First-principles data

| Compound | Case | Functional | Remark | Result |
|---|---|---|---|---|
| H-covered Si(001)-2×1, strained by −3.0% in its plane | reaction Ge2H6(g) + H* → GeH3* + GeH4(g) (exchange with a surface group; the two bonds swap partners) at a surface Si atom, 2.22 nm² cell | transition-state theory on HSE06-D3(BJ)//r2SCAN+rVV10 | not checked against measurements; a lower path may exist | log10 of the rate constant in s⁻¹ from the adsorbed state at 800 °C 1.0; log10 of the rate constant in s⁻¹ from the adsorbed state at 1000 °C 2.9 |
| silanol-terminated SiO<sub>2</sub>(101) in the α-cristobalite structure, α<sub>OH</sub> = 4.9 OH/nm² (single silanols only) | reaction O-SiH3* + H2O + H2O → O-SiH2(OH)* + H2 + H2O (co-reactant's ligand exchange; following O-H* + SiH3(NiPr2) → O-SiH3* + HNiPr2; the grafted Si is bonded to one O of the surface), cell cross-section 1.63 nm² parallel to the surface | transition-state theory on ωB97M-V//r2SCAN+rVV10 with a CCSD(T) cluster correction | r2SCAN+rVV10 missed its lab check on barriers; a higher saddle may lie on the way | log10 of the rate constant in s⁻¹ from the adsorbed state at 100 °C -8.2; log10 of the rate constant in s⁻¹ from the adsorbed state at 200 °C -4.1; log10 of the rate constant in s⁻¹ from the adsorbed state at 300 °C -1.5; log10 of the rate constant in s⁻¹ from the adsorbed state at 400 °C 0.3 |